Simulation summary

Formula & Case & Functional & Remark & Result \\
\hline
freestanding (210)-oriented antipolar Pbca HfO$_2$ thin film with a thickness of 3 cation layers & indices based on a 10.0 × 5.2 × 5.0 Å unit cell, bare surfaces & PBEsol on r2SCAN+rVV10 geometries & not checked against measurements; it may have no barrier to the lower form; only metastable & surface energy γ (mean of both faces) 1.89 J/m2; total energy relative to the bulk m-phase (P21/c) 1475.7 meV per cation; absolute vacuum-level difference between the two surfaces 0.05 eV \\
a free-standing (101) film of 2 cation layers cut from tetragonal (P42/nmc) ZrO2 & indexed on a 3.6 × 3.6 × 5.2 Å cell, with 4 H2O taken up on each face per 45 Å² cell & r2SCAN+rVV10 & this method missed its lab check & surface energy γ (mean of both faces, relative to the crystal and free H2O at 0 K) -0.33 J/m2; binding energy per adsorbed H$_2$O relative to the pristine film (negative for favorable binding) -1.222 eV \\